## AgAu2Ba6Ir (R3)
DFT (r2SCAN) results
bulk elastic modulus: 20 GPa